At the DFT-LDA level, substitutional cadmium on the palladium site (Cd$_{Pd}$) (13-fold site) in Pd$_6$Al$_5$ (C2/m) (1 out of 18) (remark: doubtful: it includes the strain energy of another functional's geometry) shows an energy of substitution of 0.83 eV. At the r²SCAN level, neutral nitrogen in an interstitial position (N$_{i}$) in ordered Ba$_{0.5}$Ca$_{0.5}$ (R-3m) (supercell of 32 atoms) shows a maximum host-atom displacement of 0.400 Å. At the HISS level, a (100) film of RuAl$_8$ (≈13-Å-thick layer, film plane {110} in the underlying cubic frame) shows a vacuum work function of 3.87 eV. According to DFT-LDA, a (110) slab of TaRuAu (I4mm) (t$_{film}$ = 11.7 Å) has a vacuum work function of 5.10 eV.